With r2SCAN meta-GGA, we obtain for Ti2Pt2AlSb (I-42d) a strong-absorption edge at α = 10 × 10⁴ cm⁻¹ of 1.584 eV, a reflectance at 589 nm of 57.10 %, an index of refraction at 589 nm of 5.177, an extinction coefficient at 589 nm of 3.180, an index of refraction at 193 nm of 1.782 and an extinction coefficient at 193 nm of 2.374.
Calculations on rocksalt MgSe (Fm-3m, No. 225) with DFT (PBEsol) yield a strong-absorption edge at α = 10 × 10⁴ cm⁻¹ of 3.588 eV, a reflectance at 589 nm of 24.03 %, an index of refraction at 589 nm of 2.923, an extinction coefficient at 589 nm of 0.001, an index of refraction at 193 nm of 2.331 and an extinction coefficient at 193 nm of 2.124. As measured, it has a refractive index of 2.48 (halite type, at 589 nm).